DFT results

CeIrCoSi2 [I-4m2] by DFT (PBEsol) => electronic DOS in a window of about ±0.2 eV centered on the Fermi energy 1.119 states/eV per atom
Ca2Pd2Sn3Pb [Cm], on the lattice of Ca2Pd2Sn3Ge by DFT (PBEsol) => electronic DOS in a window of about ±0.2 eV centered on the Fermi energy 0.353 states/eV per atom
Bi2Te3-type In2Te3 [R-3m] by rVV10 => electronic DOS in a window of about ±0.2 eV centered on the Fermi energy 0.311 states/eV per atom
LuYMg6 [P4/mmm] by DFT (LDA) (remark: doubtful) => electronic DOS in a window of about ±0.2 eV centered on the Fermi energy 0.897 states/eV per atom
Ti4C3 [R-3m] by rVV10 => electronic DOS in a window of about ±0.2 eV centered on the Fermi energy 0.437 states/eV per atom
Ni7Co [R-3m], on the lattice of Mn7Co by DFT (PBEsol) => electronic DOS in a window of about ±0.2 eV centered on the Fermi energy 1.571 states/eV per atom, spin polarisation near the Fermi level -71.01 %, single-crystal elastic constant C11 332.8 GPa, single-crystal elastic constant C12 155.4 GPa, single-crystal elastic constant C13 87.14 GPa, single-crystal elastic constant C33 402.3 GPa
Ni3Bi2Te2 [C2/m] by DFT (r2SCAN) (remark: doubtful: the average over energy may be far from the value at the Fermi level itself, and can even change the other way) => electronic DOS in a window of about ±0.2 eV centered on the Fermi energy 0.575 states/eV per atom
CrHfCN [R3m] by DFT (PBEsol) (remark: not the ground state) => electronic DOS in a window of about ±0.2 eV centered on the Fermi energy 0.559 states/eV per atom, average band velocity magnitude at E_F 3.016 10⁵ m/s, spin polarisation near the Fermi level 53.39 %, maximum atom-resolved spin moment 2.203 Bohr magnetons
Ir7Al3 [C2/m] by MS-B86bl => electronic DOS in a window of about ±0.2 eV centered on the Fermi energy 0.522 states/eV per atom
CoNi3 [I4/mmm] by DFT (PBEsol) => electronic DOS in a window of about ±0.2 eV centered on the Fermi energy 1.281 states/eV per atom, average band velocity magnitude at E_F 2.542 10⁵ m/s, spin polarisation near the Fermi level -74.95 %, maximum atom-resolved spin moment 1.691 Bohr magnetons, MCA energy (positive for easy-axis anisotropy) 0.034 meV per atom, volumetric magnetocrystalline anisotropy K_mc (positive for easy axis, negative for easy plane) 0.518 MJ/m³; vs measured: CoNi3 (Fm-3m): ordered moment = 1.9 μB (for Co, neutron diffraction)
Hg2ZnSb2 [P3m1] by PBEsol+D3(BJ) => electronic DOS in a window of about ±0.2 eV centered on the Fermi energy 0.424 states/eV per atom
Pb2Cd3SeTe4 [I4mm], at 4.5 GPa by SOGGA11 => electronic DOS in a window of about ±0.2 eV centered on the Fermi energy 0.146 states/eV per atom
MnPtCu2 [P4/mmm], at 5 GPa by HISS => electronic DOS in a window of about ±0.2 eV centered on the Fermi energy 0.148 states/eV per atom, spin polarisation near the Fermi level -3.94 %, maximum atom-resolved spin moment 4.396 Bohr magnetons
CuGeS3 [P21/m] by DFT (LDA) => electronic DOS in a window of about ±0.2 eV centered on the Fermi energy 0.273 states/eV per atom
FeCoSi [P6_3/mmc], on the lattice of FeCoGa by DFT (r2SCAN) => electronic DOS in a window of about ±0.2 eV centered on the Fermi energy 0.696 states/eV per atom, spin polarisation near the Fermi level -53.23 %, maximum atom-resolved spin moment 2.817 Bohr magnetons
La3Ru2Pb3 [C2/m] by hybrid DFT (HSE06) => electronic DOS in a window of about ±0.2 eV centered on the Fermi energy 0.457 states/eV per atom, Voigt–Reuss–Hill shear modulus 32.34 GPa, Young's modulus E in the Hill approximation 83.67 GPa, Poisson's ratio ν_H in the Hill approximation 0.293, v_L (polycrystal) 3.392 km s⁻¹, aggregate shear-wave velocity V_S 1.834 km s⁻¹
VWAl [P3m1] by TPSS => electronic DOS in a window of about ±0.2 eV centered on the Fermi energy 0.451 states/eV per atom, average band velocity magnitude at E_F 3.964 10⁵ m/s
ScPt5P [P4/mmm] by revTPSS => electronic DOS in a window of about ±0.2 eV centered on the Fermi energy 0.205 states/eV per atom
famatinite-type Cu3AsSe4, +3.6% shear strain between [100] and [001] by DFT (r2SCAN) => electronic DOS in a window of about ±0.2 eV centered on the Fermi energy 0.265 states/eV per atom, strain energy 3.079 meV per atom, shear stress 1.275 GPa
BaZrN2 [R-3m], +1.6% biaxial strain in the (10-10) plane, other dimensions held by DFT (LDA) (remark: doubtful: the average over energy may be far from the value at the Fermi level itself, and can even change the other way) => electronic DOS in a window of about ±0.2 eV centered on the Fermi energy 0.172 states/eV per atom
Re [P6_3/mmc] by DFT (PBEsol) => electronic DOS in a window of about ±0.2 eV centered on the Fermi energy 0.706 states/eV per atom, average band velocity magnitude at E_F 5.397 10⁵ m/s
Nb5Ag [Cmmm], +1.6% uniaxial strain along [001] by DFT (PBEsol) => electronic DOS in a window of about ±0.2 eV centered on the Fermi energy 0.936 states/eV per atom, strain energy 2.055 meV per atom, stress along the uniaxial loading direction (positive for tension) 2.260 GPa
Pd2PtSn4 [C2/m], on the lattice of Pd2NiSn4 by WC => electronic DOS in a window of about ±0.2 eV centered on the Fermi energy 0.355 states/eV per atom
MnPtCoSn [F-43m] by SOGGA11 => electronic DOS in a window of about ±0.2 eV centered on the Fermi energy 0.827 states/eV per atom, average band velocity magnitude at E_F 3.123 10⁵ m/s, spin polarisation near the Fermi level -51.33 %, maximum atom-resolved spin moment 3.698 Bohr magnetons